Simulation summary

Si in place of one Mo atom 3.1 Å below the Si-terminated tetragonal MoSi2(112) surface; RPBE on rescaled rev-vdW-DF2 geometries (remark: the same calculation in rev-vdW-DF2 missed its lab check on pure metals); Si-for-Mo substitution energy vs. solid silicon and molybdenum: 3.32 eV; ΔE_seg (this site minus the equivalent site at 5.0 Å depth): -0.70 eV
substitutional F at the Ti site 1.8 Å below the Si-terminated C54-TiSi2(111) surface, axes a < b < c, F relaxes off the site; RPBE on rescaled rev-vdW-DF2 geometries (remark: the same calculation in rev-vdW-DF2 missed its lab check on pure metals; the clean surface is partly reconstructed; metastable, as the impurity lies lower away from the site); formation energy of substitutional F on the Ti site relative to HF(g) − 1/2 H2(g) and Ti(s): 2.94 eV; ΔE_seg (this site minus the equivalent site at 4.7 Å depth): -1.71 eV
tin substituting for a single nickel atom 3.8 Å beneath the nickel-terminated (100) surface of delta-Ni2Si, axes b < a < c, Sn relaxes off the site; RPBE on rescaled rev-vdW-DF2 geometries (remark: the same calculation in rev-vdW-DF2 missed its lab check on pure metals; the clean slab may be magnetic; a host atom moved far off its site); substitution energy (Sn taken from solid α-Sn, Ni returned to ferromagnetic solid Ni): 2.57 eV
P in place of one Rh atom 4.5 Å below the stepped Rh(211) surface; rev-vdW-DF2 (remark: this method missed its lab check on pure metals); substitutional impurity formation energy (μ_P set by gaseous PH3 minus 3/2 H2, μ_Rh by bulk solid Rh): -0.37 eV
Pt_Al defect 2.1 Å beneath the Al/Ni-terminated (110) surface of NiAl; RPBE on rescaled rev-vdW-DF2 geometries (remark: the same calculation in rev-vdW-DF2 missed its lab check on pure metals); Pt-for-Al substitution energy vs. solid platinum and aluminum: 0.70 eV; ΔE_seg (this site minus the equivalent site at 4.2 Å depth): 0.12 eV
one F atom filling a monovacancy 2.2 Å beneath the Ti(0001) surface, F relaxes off the site; rev-vdW-DF2 (remark: this method missed its lab check on pure metals; magnetic, but relaxed without spin; metastable, as a structure with a displaced host atom lies over 1 eV lower); formation energy of substitutional F on the Ti site relative to HF(g) − 1/2 H2(g) and Ti(s): 0.60 eV; ΔE_seg (this site minus the equivalent site at 4.5 Å depth): 0.28 eV
one O atom filling a monovacancy 2.1 Å beneath the Ru(0001) surface, O relaxes off the site; RPBE on rescaled rev-vdW-DF2 geometries (remark: the same calculation in rev-vdW-DF2 missed its lab check on pure metals); energy to replace one ruthenium atom with oxygen, using gaseous H2O minus H2 as the source and solid ruthenium as the sink: 3.95 eV; ΔE_seg (this site minus the equivalent site at 4.2 Å depth): -0.11 eV
CsCl-type RuSi(110) slab with one Ga-for-Ru substitution 4.2 Å below its Ru/Si-terminated surface; BEEF-vdW on rescaled rev-vdW-DF2 geometries (remark: the same calculation in rev-vdW-DF2 missed its lab check on pure metals); substitutional impurity formation energy (μ_Ga set by gaseous GaH3 minus 3/2 H2, μ_Ru by bulk solid Ru): 1.94 eV